pristine tungsten (110) substrate, B atom (in BH2; bonded to 2 H, and to 4 W of the surface) of the adsorbed product of the step BH3 → BH2* + H*, 0.88 nm⁻² coverage
functional: PBEsol ΔSCF on r²SCAN+rVV10 geometries
remark: not checked against measurements; the product may have lower forms
shift in B 1s core ionisation energy (binding energy plus adsorbate-free surface work function) relative to boron attached to 3 H in BH3 gas: -4.69 eV

Si2N2O (Cmc21), B on Si's site next to C on N's site, charge 0, atom: B with 1 O at 1.51 Å, 2 N at 1.56 to 1.57 Å and 1 C at 1.62 Å, part of the defect
functional: r²SCAN ΔSCF
remark: such values missed their lab check, which had only other elements
B 1s core-level binding energy shift relative to substitutional B on the Si site in charge state -1: 0.12 eV
B 1s initial-state CLS vs. B_Si (q = -1): 0.30 eV
core-hole screening contribution to the B 1s binding-energy shift with respect to substitutional B_Si with charge -1: -0.18 eV

pristine aluminum (111) substrate, B atom (in B2H5; bonded to 4 H and B) of the adsorbed product of the step B2H6 → H* + B2H5* (B2H6 dissociates at its B-H bond), 0.91 nm⁻² coverage
functional: PBEsol ΔSCF on r²SCAN+rVV10 geometries
remark: not checked against measurements; the product may have lower forms
E_B(B 1s) + Φ(adsorbate-free surface) − E_B(B 1s, B bonded to 4 H and B in B2H6 gas): -3.30 eV

bare Ge(100) slab with p(2×2) dimer buckling, B atom (bonded to 3 Cl, and to Ge of the surface) of intact adsorbed BCl3, 0.78 nm⁻² coverage
functional: HSE06 ΔSCF on r²SCAN+rVV10 geometries
remark: not checked against measurements; partly dissociated, with a bond stretched by over 18%; at best metastable, as a reacted form is lower; less sure, as electrons probably drifted into a level that the hole pulls down
B 1s core-level shift with respect to B bound to 3 Cl atoms in gaseous BCl3: -3.86 eV

gallium nitride, complex formed by As on the N site and B on the Ga site, charge +2, atom: B with 3 N at 1.53 to 1.55 Å and 1 As at 2.16 Å, part of the defect
functional: HSE06 ΔSCF on r²SCAN geometries
remark: such values missed their lab check, which had only other elements
B 1s core-level binding energy shift relative to substitutional B on the Ga site in charge state 0: 0.55 eV

4H-SiC (P63mc), B on C's site next to S on C's site, 4H polytype, charge +1, on the C site with 4 Si at 1.89 Å and the C site with 4 Si at 1.88 to 1.90 Å, atom: B with 4 Si at 1.87 to 1.92 Å, part of the defect
functional: PBEsol ΔSCF on r²SCAN geometries
remark: such values missed their lab check, which had only other elements
B 1s core-level binding energy shift relative to substitutional B on the Si site in charge state -1: -2.72 eV

bare (0001) face of beta-Si3N4, B atom (bonded to 4 H and B; 1.8 Å above the adsorbate-free surface's top heavy atom) of intact adsorbed B2H6, 0.67 nm⁻² coverage
functional: HSE06 ΔSCF on r²SCAN+rVV10 geometries
remark: not checked against measurements; the surface is metastable, as it has a lower form; at best metastable, as a reacted form is lower
B 1s binding energy shift relative to B bonded to 4 H and B in gas-phase B2H6: 0.19 eV

c-boron nitride, complex formed by C on the N site and C on the N site, charge 0, atom: B with 2 N at 1.51 Å and 2 C at 1.63 Å, 1.6 Å from the defect
functional: HSE06 ΔSCF on r²SCAN geometries
remark: such values missed their lab check, which had only other elements
B 1s BE shift vs. pristine crystal: -1.04 eV

monoclinic HfO2 with a fluorinated (001) face carrying bridging fluorine at an areal density of 7.6 nm⁻², B atom (in B2H6; bonded to 4 H, and to Hf of the surface) of reacted B2H6 (rearranged), 0.95 nm⁻² coverage
functional: r²SCAN ΔSCF on r²SCAN+rVV10 geometries
remark: not checked against measurements; one of several forms of this termination; the surface is metastable, as it has a lower form; other products may be lower
B 1s binding energy shift relative to B bonded to 4 H and B in gas-phase B2H6: -2.74 eV
initial-state B 1s CLS vs. B with 4 H and one B as nearest neighbors in B2H6 vapor: -0.81 eV
core-hole screening contribution to the B 1s binding energy shift with respect to B bound to 4 H and another B in gaseous B2H6: -1.93 eV

Si0.5Ge0.5(100)-2×1 with 1 ML of H (one on every dimer atom), B atom (bonded to 4 H, and to Si of the surface) of intact adsorbed BH3, 0.82 nm⁻² coverage
functional: HSE06 ΔSCF on r²SCAN+rVV10 geometries
remark: not checked against measurements; one random arrangement of the alloy
B 1s core-level shift with respect to B bound to 3 H atoms in gaseous BH3: -4.89 eV

zircon-type hafnium silicate, complex formed by B on the Si site and Y on the Hf site, charge 0, atom: B with 4 O at 1.38 to 1.54 Å, part of the defect
functional: PBEsol ΔSCF on r²SCAN geometries
remark: such values missed their lab check, which had only other elements
B 1s core-level binding energy shift relative to substitutional B on the Si site in charge state -1: 0.94 eV

low-cristobalite SiO2 (101) facet terminated by single silanols at 4.9/nm², B atom (in a molecule with no bond to the surface; bonded to 3 O) of intact adsorbed B(OMe)3, 0.61 nm⁻² coverage
functional: r²SCAN ΔSCF on r²SCAN+rVV10 geometries
remark: not checked against measurements
core-level B 1s binding-energy shift (relative to B bonded to 3 O in gaseous B(OMe)3): 0.81 eV
initial-state part of the B 1s shift (relative to B bonded to 3 O in gaseous B(OMe)3): 1.55 eV
final-state (screening) part of the B 1s shift (relative to B bonded to 3 O in gaseous B(OMe)3): -0.74 eV